molybdenite (molybdenum disulfide) (P63/mmc), H interstitial (H_i), 2H phase, experimental lattice parameters, 0 charge state, Cs symmetry | r2SCAN meta-GGA | bond length H-S (at the defect): 1.397 Å | net spin moment: 1 μB